Formula	Space group	Case	Functional	Remark	Result
MnPd4Cu4(100) slab	No. 139	7.9 Å film	DFT (LDA)	-	calculated bandgap 0.00 eV
Nb4Ru4CN3	No. 107	-	DFT-r2SCAN	-	mean density of states in a window of roughly ±0.4 eV centred on EF 0.600 states/eV per atom; shear modulus (VRH average) 163.7 GPa; Young's modulus E in the Hill approximation 415.1 GPa; formation energy referenced to the P4/nmm phases of NbRuN and NbRuC 1.924 meV atom⁻¹; ν_VRH 0.268; longitudinal acoustic velocity (polycrystalline average) 7.357 km s⁻¹
La3Ag2Al4	C2/m	-	SevenNet-l3i5 (machine-learned potential)	-	lowest optical-branch frequency at the BZ center (negative for an imaginary mode) -40.73 cm^-1
ordered Li4OBr0.5Cl1.5	No. 38	-	DFT (LDA)	-	ΔEf -2.03 eV/atom
Ta3Nb2TiC6	No. 2	neutral carbon vacancy (next to 3 Nb and 3 Ta), 24-atom cell, from the pure elements	r2SCAN+SOC	doubtful: it includes the strain energy of another functional's geometry	formation energy E_f 0.56 eV
Fr2NaRhF6	No. 225	lead-for-sodium substitution, 1 in 4	r2SCAN+rVV10	-	net spin magnetic moment per cell 1 μ_B; largest on-site spin moment 0.261 μ_B
Rh2In5(110) slab	No. 12	11.1 Å film	BEEF-vdW	doubtful: it includes the strain energy of another functional's geometry	surface energy σ 0.94 J/m2
Hf6Fe5Co	No. 71	-	DFT-PBEsol	without LO-TO splitting	ω_max(Γ) 234 cm^-1
Ti6Bi2N	No. 164	neutral oxygen interstitial defect, 27-atom cell	DFT-r2SCAN	-	max. displacement of host atoms 0.111 angstrom
ordered WS1.5Te0.5	-	selenium-for-sulfur substitution (site 2 of 3) in a sheet, 8.33% Se	DFT-PBEsol	doubtful	electron affinity χ 4.26 eV
NaCrF6(001) slab	No. 225	12.2 Å film	r2SCAN+rVV10	doubtful: the run may have ended in a false, metastable or unconverged electronic or spin state	workfunction 7.98 eV
Zr2Sn3Se10	No. 12	-	r2SCAN+D3(BJ)	-	me* 0.75 m₀